GGA-PBEsol run on tetragonal Pb2SnSiAs4 (I-4), constrained to the Cd2SnSiAs4 lattice finished: density of states N(E) averaged over approximately E_F ± 0.2 eV = 0.335 states/eV per atom
r²SCAN+SOC run on cubic IrAgCuAl (F-43m), constrained to the IrPdCuAl lattice finished: density of states N(E) averaged over approximately E_F ± 0.2 eV = 0.323 states/eV per atom